Compound  Case  Functional  Remark  0/-1 CTL relative to the Si0.5Ge0.5 VBM [eV]  (0/-1) charge transition level below the CBM of Si0.5Ge0.5 [eV]  0/-1 CTL referenced to the VBM of amorphous SiO2 [eV]  Conduction band minimum of amorphous SiO2 minus the (0/-1) charge transition level [eV]  -1/-2 CTL relative to the Si0.5Ge0.5 VBM [eV]  (-1/-2) charge transition level below the CBM of Si0.5Ge0.5 [eV]
silicon vacancy near the interface between SiO2 and Si0.5Ge0.5(001) strained to the Si lattice  interface 1, depth 0.6 Å into a-SiO2, CN(Ge) = 1, CN(O) = 2, CN(Si) = 1  HSE06 hybrid DFT  one site in one model; its rebonding leaves an atom further out short of a bond; not converged with the cell's size; this method missed its lab check  0.06  0.68  4.09  3.38  0.63  0.11